DFT results

[RPBE//rev-vdW-DF2] SiF2I2 adsorbed on Si-terminated CoSi2(111) (remark: the same calculation in rev-vdW-DF2 missed its lab check): adsorption energy E_ads (negative = bound) = 0.23 eV, ΔE_form (ref. HF(g), SiH4(g), HI(g), H2(g)) = -3.13 eV
[DFT-r2SCAN] single-layer GeS with the SnS-type structure, with +4% strain applied along armchair at constant zigzag lattice parameter, initialized polar and then relaxed (remark: not checked against measurements): lattice period along the armchair axis = 4.878 Å, lattice period along the zigzag axis = 3.535 Å, thickness between the outermost atomic planes = 2.59 Å, metal off-centring along the armchair axis = 0.836 Å, in-plane polarization P_2D = 569 pC/m, metal-ion effective charge averaged over its polar off-centering = 3.7 e
[harmonic transition-state theory on optB88-vdW//rev-vdW-DF2] the reaction Hdmap* → dmap* + H* on Ni/Si-terminated NiSi(010) (axes b < a < c), Hdmap: 1-dimethylamino-2-propanol, dmap: 1-dimethylamino-2-propoxide (remark: the same calculation in rev-vdW-DF2 missed its lab check on barriers): log10 of the forward rate coefficient in s⁻¹ at 200 °C = 13.0, log10 of the forward rate coefficient in s⁻¹ at 300 °C = 13.1, log10 of the forward rate coefficient in s⁻¹ at 400 °C = 13.1, log10 kb (s⁻¹ per site, unit coverages) at 300 °C = 1.2, log10 of the reactive uptake coefficient per gas-surface collision at T = 300 °C = 0.0
[harmonic transition-state theory on r2SCAN+rVV10//rev-vdW-DF2] cleavage of hydrogen from surface-bound C2H2, with CHC and H both staying adsorbed, on Mo5Si3(110) terminated by silicon (remark: the same calculation in rev-vdW-DF2 missed its lab check on barriers): log10 of the forward rate coefficient in s⁻¹ at 200 °C = -3.4, log10 of the forward rate coefficient in s⁻¹ at 300 °C = -0.4, log10 of the forward rate coefficient in s⁻¹ at 400 °C = 1.7, log10 kb (s⁻¹ per site, unit coverages) at 300 °C = 2.2, log10 of the reactive uptake coefficient per gas-surface collision at T = 300 °C = 0.0
[r2SCAN + dilute-defect thermodynamics] Al3Li [Pm-3m], 0.2 at.% excess Li (remark: this method missed its lab check on diffusion in compounds): Ea,eff(V_Al, 300 °C), formation plus migration = 1.63 eV, effective activation energy for diffusion via the Al antisite-vacancy pair at 300 °C (formation + migration) = 2.40 eV, effective activation energy for diffusion via the Li antisite-vacancy pair at 300 °C (formation + migration) = 1.75 eV, effective Ea of diffusion by the divacancy mechanism at 300 °C, sum of formation and migration energies = 2.15 eV, Q_eff (300 °C, Al interstitial, formation + migration) = 2.51 eV, Q_eff (300 °C, Li interstitial, formation + migration) = 2.28 eV
[HSE06 on r2SCAN geometries] amorphous Ga-Zn oxide (Ga:Zn = 5:1), Ga atom (neighbours O at 1.82, 1.84, 1.86 and 1.89 Å; nearest metal Ga at 2.84 Å; 2.54 Å from the defect) at interstitial H (charge 0; as H on metal; nearest metals Ga at 2.0 Å, Ga at 2.1 Å, Ga at 2.3 Å, Ga at 2.5 Å and Ga at 3.0 Å) (remark: a learned potential made the glass; this method's Ga and In couplings were 30 to 70% too small in two measured radicals; the isotropic part lacks core polarization; this form is never the stable one in HSE06): ⁶⁹Ga isotropic hyperfine coupling constant = -35.5 MHz, principal ⁶⁹Ga hyperfine coupling constant of smallest magnitude = -34.6 MHz, principal value of A(⁶⁹Ga) with the second-largest magnitude = -34.6 MHz, principal ⁶⁹Ga hyperfine coupling constant of largest magnitude = -37.3 MHz
[B2GP-PLYP-D3(BJ)//ωB97X-D3(BJ)] gaseous Hf(NMe2)2(OMe), name: bis(dimethylamido)(methoxo)hafnium (remark: not checked against measurements): vertical IP = 5.62 eV, adiabatic ionization energy = 5.39 eV, vertical EA = 0.20 eV, adiabatic electron affinity (AEA) = 0.24 eV, VDE of the anion = 0.39 eV
[PBEsol (partly with r2SCAN force constants) + T-matrix and Boltzmann transport] zinc-blende indium(III) arsenide [F-43m], Cu in an interstitial position (Cu_i), +1 charge state, 1 × 10²⁰ defects per cm³, excluding phonon scattering by free carriers (remark: the same calculation in r2SCAN missed its lab check on dopants that give free carriers; the defect's scattering is probably a little low; the host's gap nearly or wholly closes in this functional): lattice contribution to thermal conductivity at 300 K including boundary scattering with Lb = 20 nm = 2.56 W/m-K, lattice contribution to thermal conductivity at 300 K including boundary scattering with Lb = 100 nm = 4.79 W/m-K, lattice contribution to thermal conductivity at 300 K including boundary scattering with Lb = 1000 nm = 8.59 W/m-K
[DFT-r2SCAN] 4H-silicon carbide, Al–B complex (Al_Si–B_Si), 4H polytype, charge 0, Cs symmetry, local vibrational mode: the 3rd highest of 3, mostly of atoms other than the defect's B, in a phonon gap (remark: its lab check passed, but had no case like this; the structure may be metastable in r2SCAN): ¹²C→¹³C isotope shift of the harmonic frequency for one C atom 1.61 Å from the defect's B = -13.7 cm-1
[HSE06-D3(BJ)//r2SCAN+rVV10] methylated a-SiO2 (SiOCH model) with 2.8 Si-CH3 and 1.4 OH per nm², tricarbonyl(trimethylenemethane)ruthenium adsorbed on a full inhibitor layer of butanoic acid (bound by nPrCOOH + OH* → C4H7O2* + H2O; 0.7 per nm²), in-plane cell area 1.45 nm² (remark: not checked against measurements; one patch of a glass that a learned potential made; the slab may have a lower form): molecular adsorption energy (negative if bound) = -0.63 eV
[r2SCAN+rVV10] Ruddlesden-Popper Ba3Ti2O7, (001) film at +2% biaxial strain, space group Fmm2 (remark: not checked against measurements): theoretical energy band gap = 2.91 eV
[r2SCAN+rVV10] unsupported 8-cation-layer HfO2 (011) slab cleaved from the monoclinic P21/c phase, εxx = εyy = -3%, clean slab (remark: not checked against measurements; the k-mesh can miss a band edge): EA (bulk band edge, mean of both faces) = 2.84 eV
[r2SCAN+rVV10 on rescaled rev-vdW-DF2 geometries] substitutional Ta at a top-layer Si site of Co/Si-terminated CoSi(100) (remark: the same calculation in rev-vdW-DF2 missed its lab check on pure metals; the slab may have a lower magnetic state; the clean slab may be magnetic): substitution energy of Ta for Si relative to bulk Ta and bulk Si = 1.20 eV
[HSE06 ΔSCF on r2SCAN+rVV10 geometries] clean MgO(100) slab, F atom (bonded to W, and to Mg of the surface; one of 4 alike) of intact adsorbed WF6, θ = 0.71 nm⁻² (remark: its lab check passed, but had no case like this; a bond of the surface opens; less sure, as electrons probably drifted into a level that the hole pulls down): BE(F 1s) relative to E_vac of the surface prior to adsorption (single-line experimental calibration) = 690.52 eV
[ωB97M-V/SMD//B3LYP-D4 with no outer waters and a literature proton hydration energy] loss of H⁺ from [RuF2(H2O)4]⁺ to give [RuF2(OH)(H2O)3] in water (remark: this method missed its lab check; the method's mean absolute error on like measurements is 4.1 log units): acid dissociation constant (pKa) at 25 °C = 1.8, ΔrG° at 25 °C = 10.2 kJ/mol
[rev-vdW-DF2 + harmonic transition-state theory] outward migration of nitrogen at Ru(0001), 1.7 N atoms/nm², from the most stable subsurface site within 2.15 Å of the surface to the most stable surface site: common logarithm of the first-order rate constant (s⁻¹) at 200 °C = 7.7, common logarithm of the first-order rate constant (s⁻¹) at 300 °C = 8.7, common logarithm of the first-order rate constant (s⁻¹) at 400 °C = 9.4
[ωB97X-D3(BJ)] gaseous Rh(CO)2, name: dicarbonylrhodium: E_ZPE = 0.411 eV, ω_min (harmonic) = 80 cm-1, highest harmonic vibrational frequency = 2146 cm-1
[r2SCAN+rVV10] anatase TiO2(101), initially without adsorbates, modified by swapping 5.2 O per square nanometre for 2 F apiece, 1.16 nm² slab cell: average Bader charge, before surface modification, on surface Ti atoms that receive 1 added F = 2.34 e, post-modification mean Bader charge of surface Ti bound to 1 added F = 2.38 e, mean Ti–O back-bond length before modification, for back bonds that stay intact, surface Ti bonded to 1 of the added F = 1.999 Å, mean d(Ti–O) of intact back bonds, post-modification, surface Ti with 1 added F = 1.934 Å
[ωB97M-V/C-PCM//B3LYP-D4] the aqueous cleavage of the Si-N bond of Si(NH2)2(OH)-NH2 (a cluster model of silicon nitride) by HF, 3 further explicit waters, etchant at 1 mol/L, an alternative to the lowest path found, associative path (remark: this method missed its lab check; ωB97M-V's Si-N barriers are far below those from measured etch rates): Gibbs free energy barrier at 25 °C (largest rise from the reactants or any preceding minimum) = 26.4 kJ/mol
[HSE06 on r2SCAN geometries] amorphous InGaZnO4, In atom (bonded to 6 O; 3.02 Å from the defect) at interstitial H (charge -1; as a hydroxyl; nearest metals In at 2.4 Å, Zn at 2.5 Å, Ga at 2.6 Å, Zn at 2.9 Å and In at 3.0 Å) (remark: such values missed their lab check, which had only other elements; a learned potential made the glass; the structure isn't a minimum in HSE06; it may ionize in a larger cell; metals trap two of the electrons, and in HSE06 such forms are almost never as stable as charge +1): ¹¹⁵In quadrupolar coupling constant C_Q = -283 MHz
[a mean-field microkinetic model on r2SCAN+rVV10//rev-vdW-DF2 (worse than guessing on published processes)] thermal ALD of Mo on Mo(110) from Mo(CH2CHCH2)4, then CH3CH(CH3)OH, doses: 10 Pa for 2 s then 100 Pa for 10 s, with 5 s purges (remark: this model missed its lab check; the precursor already loosens a ligand as it lands; the model has no sink for the precursor's carbon, so any that stays limits growth; no growth of Mo, with solid C favoured; that may be false, as this functional puts deposition too far uphill): net growth per cycle (GPC) of Mo at 100 °C = 0.00 atoms/nm², net growth per cycle (GPC) of Mo at 200 °C = 0.00 atoms/nm², net growth per cycle (GPC) of Mo at 300 °C = 0.00 atoms/nm², net growth per cycle (GPC) of Mo at 400 °C = 0.00 atoms/nm²
[optB88-vdW//rev-vdW-DF2] c-[C(CH2CH3)(O)CCCHCH]* → CH3CH2C(C)(O)CHCHC* on Rh(211) (remark: the same calculation in rev-vdW-DF2 missed its lab check): barrier height from the adsorbed reactant to the transition state = 0.63 eV
[ωB97X-D3(BJ)] gaseous WCl2, name: tungsten dichloride (remark: a ground state's spin is unsure): E_ZPE = 0.053 eV
[ωB97M(2)//PBE0-D3(BJ)] gas-phase reaction Al(C2H5)Br2 → AlBr2 + C2H5 (remark: not checked against measurements): ΔHr(T = 298 K) = 325.3 kJ/mol
[r2SCAN on r2SCAN+rVV10 geometries] hydroxylated monoclinic ZrO2(-111) surface (4.5 bridging OH/nm²), surface Zr atom (bonded to 6 O, and to F of the adsorbate; 1.4 Å below the adsorbate-free surface's top heavy atom; one of 2 alike) beside reacted F2 (split into 2 × F (on Zr)), θ = 0.75 nm⁻² (remark: other products may be lower): initial-state Bader charge of Zr (no core hole) = 2.69 e, Bader charge of Zr with the core hole (hole charge included) = 2.76 e
[r2SCAN ΔSCF] amorphous mixed oxide of indium, gallium and zinc in the atomic proportions 1:3:2, O atom (neighbours Ga at 1.82 Å (which has 5 O), Zn at 1.91 Å (4 O), Zn at 2.07 Å (5 O)), melt-quench model no. 4, without defects (remark: not checked against measurements; a learned potential made the glass): O 1s chemical shift in binding energy, referenced to the average of all O sites in the defect-free film = -0.83 eV
[DFT-PBEsol] nickel monoaluminide (NiAl) [Pm-3m], step (edge ∥ [010]) on the (100) surface (Al termination), unreconstructed, one layer high, from the vicinal (301) surface with terraces 8.6 Å wide, second lowest-energy edge termination in PBEsol at midway chemical potentials, whose least coordinated atom is Al with 6 neighbours, with 0.5 more Al atoms per period than the crystal and its terraces would have, mean over the Ni atoms with 13 neighbours within 2.98 Å: z − z_bulk (z along the outward normal of the vicinal surface) = 0.09 Å, mean bond-length relaxation (d − d_bulk)/d_bulk = 1.1 %, mean energy of the filled d states (EF set to zero) = -2.27 eV
[PBEsol on HSE06 geometries] SiO2 on Si(001) (model 3), O dangling bond (backed by one Si) (charge -1; 5.5 Å into the amorphous SiO2 from the interface; nearest its centre are O at 0.0 Å, Si at 1.5 Å and O at 2.7 Å) in a stack (remark: atoms' shifts narrowly missed their lab check; one small model of the interface): O 1s ΔBE due to the defect (initial state, single atom, r = 0.0 Å from the defect centre) = -4.04 eV, Si 2p ΔBE due to the defect (initial state, single atom, r = 1.5 Å from the defect centre) = -2.50 eV, defect-induced initial-state O 1s binding-energy shift for one atom 2.7 Å from the defect center (3rd highest value among 3 site types at that distance) = -1.51 eV, defect-induced O 1s BE shift without final-state effects (one atom 2.7 Å from the defect center, 2nd highest signed value of the 3 site types there) = -1.44 eV, initial-state O 1s core-electron binding energy shift (ΔCEBE) induced by the defect on one atom lying 2.7 Å from its centre, the highest in value of 3 classes at that radius = -1.36 eV, O 1s ΔBE due to the defect (initial state, single atom, r = 3.0 Å from the defect centre) = -1.26 eV
[RPBE + Boltzmann transport] AlB2-type scandium diboride (remark: the same calculation in r2SCAN missed its lab check): phonon-limited electrical resistivity along a at 295 K = 8.12 μΩ cm, electron-phonon resistivity at 295 K along [001] = 9.14 μΩ cm, directionally averaged electron-phonon resistivity at 295 K = 8.43 μΩ cm
[DFT-PBEsol] a (111) superlattice of perovskite SrTiO3 and SrHfO3, 3 and 1 cation planes in turn, stress-free, space group P-1, pseudocubic axes a ≤ b ≤ c, single domain at 0 K and fixed strain (remark: the same calculation in r2SCAN+rVV10 missed its lab check; omits the quantum motion that keeps real SrTiO3 non-polar): average static permittivity ⟨εs⟩ = 338, out-of-plane εs = 139, static dielectric constant along a = 278, static dielectric constant along b = 451, c-axis static κ = 284
[rev-vdW-DF2] an adlayer of CO on Al-terminated θ-CuAl2(001), 1.46 nm² cell (remark: not checked against measurements): mean adsorption energy (per adsorbate, negative for favorable adsorption) at a surface density of 0.7 nm⁻² = -0.82 eV
[RPBE//rev-vdW-DF2] Ti(N(CH3)2)2(HCl)(NH2)Cl adsorbed on N/Ti-terminated TiN(100) (remark: the same calculation in rev-vdW-DF2 missed its lab check): formation energy w.r.t. Ti(s) + CH4(g) + NH3(g) + HCl(g) + H2(g) = 1.30 eV